rubidium gold selenide (Rb6Au2Se) (Immm), (011) slab
functional: r2SCAN+rVV10
surface energy: 0.24 J/m2

Ba2TiOF6 (Cc)
functional: r²SCAN
bulk modulus: 62 GPa

calcium magnesium oxide (Ca3MgO4) (Cmmm)
functional: HSE06
calculated least direct gap: 5.67 eV

strontium nickel copper phosphide (Sr3Ni2Cu4P6) (Immm)
functional: r²SCAN
shear modulus: 50 GPa
Young's modulus: 125 GPa

Mn6SiB2 (Immm)
functional: r²SCAN
calculated band gap: 0.00 eV

scandium indium telluride (ScInTe3) (R3m)
functional: HSE06
calculated least direct gap: 1.31 eV

titanium vanadium oxide (Ti2VO5) (C2/c)
functional: HSE06
Young's modulus in HSE06: 225 GPa
shear modulus in HSE06: 87 GPa
bulk modulus in HSE06: 188 GPa
Young's modulus over density: 50.7 GPa cm³/g

niobium copper silicide (Nb5Cu4Si4) (I4/m), (110) slab
functional: r²SCAN
surface energy: 2.09 J/m2

barium ruthenium oxide (Ba3Ru2O7) (I4/mmm)
functional: r²SCAN
formation energy: -2.19 eV/atom

Y2Ni4GeP3 (P4mm)
functional: r²SCAN
formation energy: -1.00 eV/atom

intermetallic Mg3Ni (P4_2/mnm), (110) slab, non-spin-polarized
functional: r²SCAN
surface energy: 1.05 J/m2

LiTaO2 (P63/mmc), (0001) surface
functional: r²SCAN
ionization energy: 1.60 eV